Calculated properties

When a Ga atom (bonded to 4 O; 2.90 Å from the defect) at an O vacancy holding one H (charge +1; as H on metal; the missing O was bonded to 1 In and 2 Ga; nearest metals Ga at 1.9 Å, In at 2.2 Å, Ga at 2.3 Å, Ga at 3.1 Å and Ga at 3.7 Å) in non-crystalline In-Ga oxide of metal composition In:Ga = 1:2 is calculated with LAK on r2SCAN geometries (remark: such values missed their lab check; a learned potential made the glass), the nuclear quadrupole coupling constant C_Q of ⁷¹Ga is -6.6 MHz.
When a Ga atom (bonded to 4 O at 1.77 to 1.90 Å) in amorphous Ga2O3 (a-Ga2O3) (defect-free, melt-quenched sample 8) is calculated with HSE06 on r2SCAN geometries (remark: such values missed their lab check; a learned potential made the glass), the nuclear quadrupole coupling constant C_Q of ⁷¹Ga is 20.7 MHz.
We ran HSE06 on r2SCAN geometries on a Ga atom (bonded to 5 O; 2.73 Å from the defect) at interstitial H (charge -1; as H on metal; nearest metals Ga at 1.6 Å, Ga at 2.7 Å, Ga at 3.2 Å, Ga at 3.2 Å and Zn at 3.4 Å) in amorphous Ga-Zn oxide (Ga:Zn = 5:1) (remark: such values missed their lab check; a learned potential made the glass; usually not the lowest form at this charge; includes a lasting rearrangement of the glass) and found that its nuclear quadrupole coupling constant C_Q of ⁷¹Ga is -25.1 MHz.
We ran DFT (r2SCAN) on a Ga atom (bonded to 4 O at 1.84 to 1.89 Å) (the higher in coupling of 2 such) in amorphous multicomponent oxide with In, Ga and Zn cations in a mole ratio of 1:4:1 (defect-free, melt-quenched sample 3) (remark: such values missed their lab check; a learned potential made the glass) and found that its nuclear quadrupole coupling constant C_Q of ⁷¹Ga is 13.3 MHz and its electric field gradient asymmetry parameter is 0.63.
We ran HSE06 on r2SCAN geometries on a Ga atom (bonded to 4 O; to 5 O without the defect; 3.65 Å from the defect) at interstitial H (charge -1; as a hydroxyl; nearest metals Ga at 2.4 Å, Ga at 2.6 Å, Ga at 2.7 Å, Ga at 2.7 Å and Ga at 2.8 Å) in non-crystalline In-Ga oxide of metal composition In:Ga = 1:5 (remark: such values missed their lab check; a learned potential made the glass; metals trap two of the electrons, and in HSE06 such forms are almost never as stable as charge +1) and found that its nuclear quadrupole coupling constant C_Q of ⁷¹Ga is -19.5 MHz.
We ran DFT (r2SCAN) on a Ga atom (bonded to 4 O; 3.79 Å from the defect) at interstitial H (charge -1; as H on metal; nearest metals Ga at 1.5 Å, Ga at 2.6 Å, Zn at 2.9 Å, Zn at 3.0 Å and Ga at 3.1 Å) in non-crystalline Ga-Zn oxide of metal composition Ga:Zn = 1:2 (remark: such values missed their lab check; a learned potential made the glass; usually not the lowest form at this charge; includes a lasting rearrangement of the glass) and found that its nuclear quadrupole coupling constant C_Q of ⁷¹Ga is 12.1 MHz and its electric field gradient asymmetry parameter is 0.76.
We ran LAK on r2SCAN geometries on a Ga atom (bonded to 4 O; 3.89 Å from the defect) at an O vacancy (charge +2; the missing O was bonded to 2 In, 1 Ga and 1 Zn; nearest metals In at 2.3 Å, Zn at 2.3 Å, In at 2.9 Å, Ga at 2.9 Å and Ga at 3.4 Å) in amorphous In-Ga-Zn oxide (In:Ga:Zn = 2:3:1) (remark: such values missed their lab check; a learned potential made the glass) and found that its nuclear quadrupole coupling constant C_Q of ⁷¹Ga is -16.6 MHz.
When a Ga atom (bonded to 5 O at 1.83 to 2.12 Å) in non-crystalline Ga-Zn oxide of metal composition Ga:Zn = 1:1 (defect-free, melt-quenched sample 3) is calculated with HSE06 on r2SCAN geometries (remark: such values missed their lab check; a learned potential made the glass), the nuclear quadrupole coupling constant C_Q of ⁷¹Ga is 14.7 MHz.
When a Ga atom (bonded to 4 O; 2.61 Å from the defect) at interstitial H (charge +1; as a hydroxyl; nearest metals Ga at 2.5 Å, In at 2.6 Å, Ga at 2.6 Å, Ga at 2.7 Å and In at 2.8 Å) in non-crystalline In-Ga oxide of metal composition In:Ga = 1:1 is calculated with LAK on r2SCAN geometries (remark: such values missed their lab check; a learned potential made the glass; includes a lasting rearrangement of the glass), the nuclear quadrupole coupling constant C_Q of ⁷¹Ga is 7.3 MHz.
We ran LAK on r2SCAN geometries on a Ga atom (bonded to 5 O; to 4 O without the defect; 3.47 Å from the defect) at interstitial H (charge +1; as a hydroxyl; nearest metals Ga at 2.4 Å, Zn at 2.5 Å, Ga at 3.2 Å, Ga at 3.3 Å and In at 3.4 Å) in a-InGaZnO4 obtained at a quenching rate of 270 K ps⁻¹ (remark: such values missed their lab check; a learned potential made the glass) and found that its nuclear quadrupole coupling constant C_Q of ⁷¹Ga is -6.2 MHz.
We ran DFT (r2SCAN) on a Ga atom (bonded to 5 O; 3.04 Å from the defect) at interstitial H (charge -1; as a hydroxyl; nearest metals Ga at 2.4 Å, Zn at 2.7 Å, Ga at 2.8 Å, Ga at 3.0 Å and Ga at 3.0 Å) in amorphous Ga-Zn oxide (Ga:Zn = 2:1) (remark: such values missed their lab check; a learned potential made the glass; metals trap two of the electrons) and found that its nuclear quadrupole coupling constant C_Q of ⁷¹Ga is -11.8 MHz and its electric field gradient asymmetry parameter is 0.85.
We ran DFT (r2SCAN) on a Ga atom (bonded to 4 O; 3.96 Å from the defect) at an O vacancy (charge +2; the missing O was bonded to 4 Zn; nearest metals Zn at 2.2 Å, Zn at 2.5 Å, Zn at 2.6 Å, Ga at 3.3 Å and Ga at 3.6 Å) in amorphous In-Ga-Zn oxide (In:Ga:Zn = 1:1:2) (remark: such values missed their lab check; a learned potential made the glass) and found that its nuclear quadrupole coupling constant C_Q of ⁷¹Ga is 16.5 MHz and its electric field gradient asymmetry parameter is 0.73.
We ran HSE06 on r2SCAN geometries on a Ga atom (bonded to 4 O at 1.84 to 1.87 Å) in amorphous In-Ga oxide (In:Ga = 2:1) (defect-free, quenched sample 3) (remark: such values missed their lab check; a learned potential made the glass) and found that its nuclear quadrupole coupling constant C_Q of ⁷¹Ga is 18.5 MHz.
When a Ga atom (bonded to 4 O at 1.81 to 1.94 Å) in amorphous multicomponent oxide with In, Ga and Zn cations in a mole ratio of 1:3:6 (defect-free, melt-quenched sample 6) is calculated with DFT (r2SCAN) (remark: such values missed their lab check; a learned potential made the glass), the nuclear quadrupole coupling constant C_Q of ⁷¹Ga is 18.6 MHz and the electric field gradient asymmetry parameter is 0.50.
When a Ga atom (bonded to 4 O at 1.80 to 1.88 Å) in amorphous In-Ga-Zn oxide (In:Ga:Zn = 3:2:1) (defect-free, quenched sample 8) is calculated with HSE06 on r2SCAN geometries (remark: such values missed their lab check; a learned potential made the glass; the sign means little, as η is near 1), the nuclear quadrupole coupling constant C_Q of ⁷¹Ga is -16.1 MHz.
When a Ga atom (bonded to 4 O; 3.33 Å from the defect) at an O vacancy (charge +2; the missing O was bonded to 2 Ga and 1 Zn; nearest metals Ga at 2.1 Å, Zn at 2.6 Å, Zn at 3.0 Å, Ga at 3.3 Å and Zn at 3.4 Å) in amorphous Ga-Zn oxide (Ga:Zn = 1:5) is calculated with DFT (r2SCAN) (remark: such values missed their lab check; a learned potential made the glass), the nuclear quadrupole coupling constant C_Q of ⁷¹Ga is 13.1 MHz and the electric field gradient asymmetry parameter is 0.71.
When a Ga atom (bonded to 4 O; 3.97 Å from the defect) at interstitial H (charge -1; as H on metal; nearest metals Zn at 1.6 Å, Zn at 1.7 Å, In at 2.9 Å, In at 2.9 Å and Zn at 3.0 Å) in amorphous multicomponent oxide with In, Ga and Zn cations in a mole ratio of 1:1:4 is calculated with DFT (r2SCAN) (remark: such values missed their lab check; a learned potential made the glass; usually not the lowest form at this charge), the nuclear quadrupole coupling constant C_Q of ⁷¹Ga is 11.4 MHz and the electric field gradient asymmetry parameter is 0.49.